Simulation summary

| compound | symmetry | functional | remark | result | measured |
|---|---|---|---|---|---|
| trigonal platinum diselenide | P-3m1 | OFR2 | without LO-TO splitting | top zone-centre optical mode 224 cm⁻¹ | - |
| cubic perovskite KMnF3 | Pm-3m | AM05 | - | bulk modulus B0 64 GPa | bulk modulus = 64 GPa (cubic perovskite, 298 K, Murnaghan equation of state fit, X-ray diffraction under pressure) |